DFT results

Au2 Ti1 Zn2 (No. 63), neutral Zn vacancy (V$_{Zn}$) (14-fold site), pure-element reservoirs, 30-atom supercell; DFT-LDA (remark: doubtful: it includes the strain energy of another functional's geometry); defect formation enthalpy ΔH$_f$: 1.49 eV
Al2 Gd1 Si2 (No. 164), neutral antisite Si on the Al sublattice (Si$_{Al}$), pure-element reservoirs, 30-atom supercell; DFT (PBEsol); defect formation enthalpy ΔH$_f$: 0.57 eV
KAg3CdC6N6 (P312), neutral Cd interstitial, 34-atom cell, from the pure elements; r2SCAN+rVV10 (remark: doubtful: it includes the strain energy of another functional's geometry); defect formation enthalpy ΔH$_f$: 1.02 eV
ordered AgTe$_{0.5}$S$_{0.5}$ (No. 7), neutral interstitial F (F$_{i}$), pure-element reservoirs, 32-atom supercell; DFT (PBEsol) (remark: doubtful: the cells may differ in a second way, such as a distortion that only some of them made, so their differences needn't come from the stated change); defect formation enthalpy ΔH$_f$: -1.40 eV
Mo4 S10 Ta1 (No. 8), neutral S vacancy (V$_{S}$) (site 6 of 10), pure-element reservoirs, 30-atom supercell; HSE06+D3(BJ) (remark: doubtful: it includes the strain energy of another functional's geometry); defect formation enthalpy ΔH$_f$: 3.80 eV
As1 Ga4 In3 Sb6 (No. 1), neutral In vacancy (V$_{In}$) (site 3 of 3), pure-element reservoirs, 28-atom supercell; r2SCAN+rVV10 (remark: doubtful: it includes the strain energy of another functional's geometry); defect formation enthalpy ΔH$_f$: 2.49 eV
ordered W$_{2.5}$Mo$_{0.5}$Al (No. 115), neutral Mo vacancy (V$_{Mo}$), pure-element reservoirs, 32-atom supercell; r2SCAN meta-GGA; defect formation enthalpy ΔH$_f$: 3.83 eV
Rh3 W2 Zn1 (No. 123), neutral antisite W on the Zn sublattice (W$_{Zn}$), pure-element reservoirs, 24-atom supercell; DFT (PBEsol) (remark: doubtful); defect formation enthalpy ΔH$_f$: 1.20 eV
Ca4 Sr3 Zn1 (No. 123), neutral antisite Ca on the Sr sublattice (Ca$_{Sr}$) (site 1 of 2), pure-element reservoirs, 32-atom supercell; r2SCAN meta-GGA; defect formation enthalpy ΔH$_f$: -0.05 eV
Al1 Fe2 Ge1 (No. 221), neutral interstitial He (He$_{i}$), pure-element reservoirs, 32-atom supercell; DFT (PBEsol); defect formation enthalpy ΔH$_f$: 4.51 eV
S6 Se2 Sn3 Ti1 (No. 164), neutral S vacancy (V$_{S}$) (site 3 of 3), pure-element reservoirs, 36-atom supercell; r2SCAN+D3(BJ); defect formation enthalpy ΔH$_f$: 1.63 eV
Cd5Zn2Se3Te4 (P1), neutral Zn-on-Te antisite (site 3 of 4), 28-atom cell, from the pure elements; PET-MAD-S 1.6 (machine-learned potential); defect formation enthalpy ΔH$_f$: 3.39 eV